Simulation summary

Compound	Symmetry	Functional	Remark	E<sub>mix</sub> (ref. YHfP<sub>2</sub> and YZrP<sub>2</sub>, both R-3m) [meV atom⁻¹]
yttrium hafnium zirconium phosphide (Y<sub>3</sub>Hf<sub>2</sub>ZrP<sub>6</sub>)	C2/m, monoclinic	vdW-DF-cx	doubtful: it includes the strain energy of another functional's geometry	-0.27